DFT results

Formula & Symmetry & Case & Theory & Remark & Result \\
\hline
hexagonal close-packed La & - & +2.4% strain along [11$\bar{2}$0], no Poisson relaxation & PET-MAD-S 1.6 (machine-learned potential) & doubtful: it relaxed to a cell whose proportions differ from the given one's by over 8% & E$_{strain}$ 4.317 meV atom⁻¹; σ (uniaxial, tension positive) 1.494 GPa \\
Cs2PdI2F4 & C2/m & +1% axial strain in the [010] direction & DFT (PBE) & - & E$_{strain}$ 0.148 meV atom⁻¹; σ (uniaxial, tension positive) 0.214 GPa \\
ε-TiH2 & I4/mmm & +1.6% biaxial strain in the (001) plane & PET-OMAD-S (machine-learned potential) & - & E$_{strain}$ 1.055 meV atom⁻¹; mean in-plane normal stress in the tension-positive convention 2.000 GPa \\
CsLiCrO4 & F-43m & +3% biaxial strain in the (111) plane & AM05 & - & E$_{strain}$ 6.095 meV atom⁻¹; mean in-plane normal stress in the tension-positive convention 1.719 GPa \\
Cr$_{4}$S$_{3}$Se$_{3}$ & R3 & -0.8% strain applied along the [0001] axis & SevenNet-l3i5 (machine-learned potential) & - & E$_{strain}$ 0.178 meV atom⁻¹; σ (uniaxial, tension positive) -0.364 GPa \\
ZnCdSeTe & Pmm2 & +2% strain applied along the [010] axis & Stillinger-Weber (force field) & - & E$_{strain}$ 2.185 meV atom⁻¹; σ (uniaxial, tension positive) 1.278 GPa \\
AgAl & P$\bar{6}$m2 & (0001) biaxial strain, ε = -0.8% & EAM (force field) & doubtful: it relaxed to a cell whose proportions differ from the given one's by over 8% & E$_{strain}$ 1.463 meV atom⁻¹; mean in-plane normal stress in the tension-positive convention -1.781 GPa \\
Pb2TiSnO6 & P4mm & +2% biaxial strain in the (001) plane, other dimensions held & MACE-MPA-0 (machine-learned potential) & - & E$_{strain}$ 9.964 meV atom⁻¹; mean in-plane normal stress in the tension-positive convention 5.548 GPa \\
InGaAlP$_{3}$ & Imm2 & (001) in-plane biaxial strain of +2%, no out-of-plane cell relaxation & MACE-MPA-0 (machine-learned potential) & - & E$_{strain}$ 10.02 meV atom⁻¹; mean in-plane normal stress in the tension-positive convention 3.387 GPa \\
RuO$_{2}$ & P4$_{2}$/mnm & (001) in-plane biaxial strain of +2%, no out-of-plane cell relaxation & GFN1-xTB (tight binding) & - & E$_{strain}$ 9.987 meV atom⁻¹; mean in-plane normal stress in the tension-positive convention 6.933 GPa \\
Pt$_{2}$NiCu$_{3}$ & Cm & (001) in-plane biaxial strain of -3%, no out-of-plane cell relaxation & SevenNet-0 (machine-learned potential) & - & E$_{strain}$ 38.22 meV atom⁻¹; mean in-plane normal stress in the tension-positive convention -17.26 GPa \\
CoAl & P2$_{1}$3 & (111) in-plane biaxial strain of +3.6%, no out-of-plane cell relaxation & EAM (force field) & - & E$_{strain}$ 15.93 meV atom⁻¹; mean in-plane normal stress in the tension-positive convention 4.685 GPa \\
tetragonal CaTiO$_{3}$ & I4/mcm & (001) in-plane biaxial strain of +2%, no out-of-plane cell relaxation & PET-MAD-S 1.6 (machine-learned potential) & - & E$_{strain}$ 10.62 meV atom⁻¹; mean in-plane normal stress in the tension-positive convention 7.284 GPa \\
TaWMoN$_{3}$ & R3 & (0001) in-plane biaxial strain of +4.5%, no out-of-plane cell relaxation & r2SCAN meta-GGA & - & E$_{strain}$ 97.09 meV atom⁻¹; mean in-plane normal stress in the tension-positive convention 30.15 GPa \\
CsCl-type RbCl & - & (110) biaxial strain, ε = -2.4% & MACE-MPA-0 (machine-learned potential) & - & E$_{strain}$ 3.767 meV atom⁻¹; mean in-plane normal stress in the tension-positive convention -0.856 GPa \\
zinc-blende BP & F-43m & +1.5% biaxial strain in the (001) plane & DFT (PBE) & - & E$_{strain}$ 6.112 meV atom⁻¹; mean in-plane normal stress in the tension-positive convention 5.419 GPa \\
rock salt ZrN & - & (110) biaxial strain, ε = +3% & SevenNet-l3i5 (machine-learned potential) & - & E$_{strain}$ 26.67 meV atom⁻¹; mean in-plane normal stress in the tension-positive convention 11.07 GPa \\
Hf$_{3}$ZrO$_{8}$ & Amm2 & (001) biaxial strain, ε = +0.8% & DFT (PBE) & - & E$_{strain}$ 2.267 meV atom⁻¹; mean in-plane normal stress in the tension-positive convention 4.352 GPa \\
Pb$_{3}$ZrNb$_{2}$O$_{9}$ & P4/mmm & (001) biaxial strain, ε = -2% & r2SCAN meta-GGA & doubtful & E$_{strain}$ 14.40 meV atom⁻¹ \\
WSe$_{3}$ & P$\bar{4}$2$_{1}$m & (001) in-plane biaxial strain of +1.6%, no out-of-plane cell relaxation & PBE+D3(BJ) & - & E$_{strain}$ 0.870 meV atom⁻¹; mean in-plane normal stress in the tension-positive convention 0.297 GPa \\
HfSi$_{2}$O$_{6}$ & C222 & +2% strain applied along the [010] axis & DFT (PBE) & - & E$_{strain}$ 1.656 meV atom⁻¹; σ (uniaxial, tension positive) 1.580 GPa \\
Li$_{4}$SrSe$_{2}$I$_{2}$ & P4/mmm & -1% strain applied along the [110] axis & PET-OMAD-S (machine-learned potential) & - & E$_{strain}$ 0.402 meV atom⁻¹; σ (uniaxial, tension positive) -0.449 GPa \\
Pb8S7Se & P2/m & +1.5% biaxial strain in the (001) plane & r2SCAN meta-GGA & - & E$_{strain}$ 3.003 meV atom⁻¹; mean in-plane normal stress in the tension-positive convention 1.200 GPa \\
In4Te2SeS & P3m1 & +2.25% shear strain between [0001] and [1-100] & PET-MAD-S 1.6+D3(BJ) (machine-learned potential) & - & E$_{strain}$ 0.413 meV atom⁻¹; σ$_{shear}$ 0.195 GPa \\
Zn$_{3}$S$_{2}$Se & P3m1 & (0001) in-plane biaxial strain of -4.5%, no out-of-plane cell relaxation & PBE+D3(BJ) & - & E$_{strain}$ 46.14 meV atom⁻¹; mean in-plane normal stress in the tension-positive convention -8.764 GPa \\
Hg4SeTe3 & P-43m & -3.6% uniaxial strain along [111], other dimensions held & Stillinger-Weber (force field) & - & E$_{strain}$ 9.248 meV atom⁻¹; σ (uniaxial, tension positive) -2.552 GPa \\
Sn2GeTe3 & P-3m1 & -2% biaxial strain in the (0001) plane & MACE-MPA-0 (machine-learned potential) & - & E$_{strain}$ 4.231 meV atom⁻¹; mean in-plane normal stress in the tension-positive convention -1.119 GPa \\
In$_{2}$BAs$_{3}$ & P3m1 & (0001) in-plane biaxial strain of +3%, no out-of-plane cell relaxation & PET-OMAD-S (machine-learned potential) & - & E$_{strain}$ 16.57 meV atom⁻¹; mean in-plane normal stress in the tension-positive convention 3.571 GPa \\
ZrTa2N3 & C2/m & +1.5% uniaxial strain along [001] & PET-OMat-S (machine-learned potential) & - & E$_{strain}$ 1.272 meV atom⁻¹; σ (uniaxial, tension positive) 2.430 GPa \\
GaSe & - & isolated sheet, in-plane uniaxial ε = -1.5%, ⊥ shortest lattice translation & PBE+D3 & - & E$_{strain}$ 1.594 meV atom⁻¹; uniaxial stress (tension positive) -1.097 N/m \\
Sc$_{2}$GaAlS$_{6}$ & R3 & -1% strain applied along the [0001] axis & PET-OMAD-S+D3(BJ) (machine-learned potential) & - & E$_{strain}$ 0.439 meV atom⁻¹; σ (uniaxial, tension positive) -0.770 GPa \\
NiAs-type CrTe & P6$_{3}$/mmc & (0001) biaxial strain, ε = +1% & PET-OMat-S (machine-learned potential) & not the ground state & E$_{strain}$ 1.429 meV atom⁻¹; mean in-plane normal stress in the tension-positive convention 0.947 GPa \\